DFT results

amorphous In-Ga-Zn-O (In:Ga:Zn = 2:3:1), O atom (bonded to 2 In and 2 Ga; 2.83 Å from the defect) at an O vacancy holding one H (charge +1; as H on metal; the missing O was bonded to 1 In and 2 Ga; nearest metals Ga at 1.8 Å, In at 2.2 Å, Ga at 2.5 Å, Ga at 3.4 Å and Ga at 3.8 Å) by LAK on r²SCAN geometries (remark: such values missed their lab check; a learned potential made the glass) => ¹⁷O NMR quadrupolar coupling parameter C_Q -3.21 MHz
gas-phase dissociation InCp3 → InCp2 + Cp by B2GP-PLYP-D3(BJ)//ωB97X-D3(BJ) (remark: not checked against measurements) => ΔE_diss(0 K) 2.22 eV
otherwise H-covered Si(110), band of the antisymmetric Ge-H stretch of GeH3 bonded to Si (one mode per cell) at the reacting site after the step Ge2H6(g) → GeH3* + GeH3* (at two bonded surface atoms (bare Si and bare Ge)), 1.3 nm² cell by r²SCAN+rVV10 (remark: not checked against measurements; the product may have lower forms) => IR intensity per cell with the field normal to the surface 0.5 km/mol
otherwise clean GaN(10-10), reaction H2(g) + C2H5* → H* + C2H6(g) (exchange with a surface group; the molecule's H atom bonds to the surface group's C atom, and the rest of the molecule stays on the surface) at a surface Ga atom, a neighbouring N bears H, 1.32 nm² cell by ωB97M-V//r²SCAN+rVV10 (remark: not checked against measurements) => barrier height referenced to the adsorbed state 1.44 eV, E_TS − E(separated reactants) 1.26 eV, reverse activation energy from the adsorbed products 1.27 eV, effective energy barrier including the desorption step (largest climb from any state to any later state) 1.44 eV
HfO2(001) (monoclinic, fluorinated, bridging F: 7.6 nm⁻²), surface Hf atom (bonded to 5 O and 2 F, and to N of the adsorbate; 1.3 Å below the adsorbate-free surface's top heavy atom) beside intact adsorbed N2H4, surface concentration Γ = 0.95 nm⁻² by r²SCAN on r²SCAN+rVV10 geometries (remark: one of several forms of this termination; the surface is metastable, as it has a lower form) => Hf Bader charge (ground state) 2.68 e, Bader charge of Hf with the core hole (hole charge included) 2.83 e
NiSi (Pnma), V on Si's site by PBEsol on r²SCAN geometries => atomic magnetic moment of vanadium 1.18 μB
SiHI2 adsorbed on Si-terminated MnP-type RhSi(011) (axes b < a < c) precovered with 4.4 CH2CHCH2 per nm², surface cell area 1.58 nm² by r²SCAN+rVV10//rev-vdW-DF2 (remark: the same calculation in rev-vdW-DF2 missed its lab check on clean surfaces; the layer rearranges into a higher form than its reference, and a lower one may exist) => formation energy (gas-phase references: HI, SiH4, H2) -2.32 eV
amorphous In-Ga-Zn-O (In:Ga:Zn = 1:1:4), O atom (of those within 4 Å) whose 1s level changes most at an O vacancy (charge 0) by r²SCAN with a full core hole (remark: such values missed their lab check; a learned potential made the glass; some sites may ionize in a larger cell; some sites include a lasting rearrangement of the glass) => O K-edge XAS onset energy averaged over the 3 sites coordinated by 1 In, 1 Ga and 2 Zn (at a cross section of 0.25 Mb, broadened by 1 eV, aligned to the experimental ZnO peak) 531.78 eV, site-averaged O K-edge XANES onset energy (5 sites with 4 Zn nearest neighbors, 0.25 Mb cross-section criterion, 1 eV broadening, energy scale aligned with the measured ZnO peak) 531.88 eV, spectral center of mass of the oxygen K-edge XAS within 528–548 eV, after 1 eV broadening and alignment to the measured ZnO peak, mean over 25 sites 538.54 eV, min E_centroid across 25 sites for O K-edge XAS (528–548 eV, 1 eV broadening, calibrated on the measured ZnO peak) 537.85 eV, centroid energy E_c of the O K-edge X-ray absorption spectrum (integration window 528–548 eV, 1 eV broadening, measured ZnO peak as energy calibrant, largest value for 25 sites) 538.83 eV, 1-sigma spread of the intensity-weighted mean energy of the O K-edge absorption over 25 sites 0.23 eV
corundum (Al2O3), iron at an interstitial site, charge state +3, 1 unpaired electron, free-carrier scattering neglected, directionally averaged by HSE06 (partly with r²SCAN force constants) + T-matrix and Boltzmann transport (remark: the same calculation in r2SCAN missed its lab check on dopants that give free carriers; the defect's scattering is probably a little low; leaves out scattering by the defect's spin or reorientation) => defect density threshold for 10% suppression of κ_ph at T = 300 K 2.4e+19 per cm³, defect density threshold for 50% suppression of κ_ph at T = 300 K 3.7e+20 per cm³
alpha-quartz SiO2, complex formed by a hafnium atom occupying a silicon lattice site and a sulfur atom occupying an oxygen lattice site, charge +1, spin 1/2, about C1 symmetry, nucleus: O with 1 Si at 1.61 Å and 1 Hf at 1.93 Å, 2.81 Å from the atom with the most spin by DD-PBE0 on HSE06 geometries => ¹⁷O Fermi contact term -15.6 MHz, axial component of the ¹⁷O hyperfine tensor, (A∥ − A_iso)/2 -4.52 MHz, ¹⁷O quadrupole coupling constant -2.99 MHz, ∫(ρ↑ − ρ↓) dV over the atom's Voronoi cell 0.029 electrons
IrCl(CO)3 adsorbed on Ir(111) with an Si precoverage of 7.8 nm⁻², surface cell area 1.03 nm² by rev-vdW-DF2 (remark: a bond is so stretched that an adsorbate may be little more than its pieces; it may split as it lands) => q_Bader(ads) -2.03 e, change in work function due to adsorption -0.04 eV, highest harmonic vibrational frequency of the adsorbate 2033 cm⁻¹
O3 adsorbed on fluorinated anatase TiO2(001), with 4.7 terminal F per nm², coverage 0.78 per nm², intact by r²SCAN+rVV10 (remark: the real surface's reconstruction is left out) => deformation energy of the substrate 0.14 eV, E(adsorbate in adsorbed geometry) − E(relaxed free adsorbate) 0.02 eV, interaction energy (E_int) of the distorted fragments, adsorbate and surface -0.64 eV, non-local van der Waals contribution to the adsorption energy -0.18 eV, change in zero-point energy upon adsorption 0.05 eV, highest harmonic wavenumber of the adsorbate 1215 cm⁻¹